Computed values

[optPBE-vdW] tetragonal Co5Ir4 (I4/mmm): net spin moment = 0.75 μ_B/atom
[rVV10] trigonal MnS2O6F2 (manganese(II) fluorosulfate) (P-3), ultrathin sheet, layer count 3: net spin moment = 0.45 μ_B/atom
[r2SCAN+rVV10] Ni3Pt4In (Pmmm): net spin moment = 0.44 μ_B/atom
[r2SCAN] RuCo2Cu (I-4m2), (100) surface, 7.0 Å film: net spin moment = 1.47 μ_B/atom